Calculated properties

Q: What does DFT (PBEsol) give for a neutral Sb vacancy in La4SnSbSe2 (space group P2/m) (32-atom cell)?
A: The electronic DOS in a window of about ±0.4 eV centered on the Fermi energy is 0.520 states/eV per atom.

Task: estimate the r2SCAN+rVV10 result for Zn replacing Fe (site 4 of 5) in Fe<sub>5</sub>Co<sub>3</sub>B<sub>4</sub> (space group Cm) (substitution level 1/15).
Answer: electronic DOS in a window of about ±0.4 eV centered on the Fermi energy 0.501 states/eV per atom, electron spin polarization in an energy window around E<sub>F</sub> -50.83 %, net μ<sub>spin</sub> per cell 44.03 μB and largest local magnetic moment (spin contribution) 2.674 μB

Q: What does HSE03 give for D0c Pt<sub>3</sub>Al?
A: The electronic DOS in a window of about ±0.4 eV centered on the Fermi energy is 0.417 states/eV per atom.

Task: estimate the vdW-DF-C09 result for Ge2SSe (space group P3m1).
Answer: electronic DOS in a window of about ±0.4 eV centered on the Fermi energy 0.055 states/eV per atom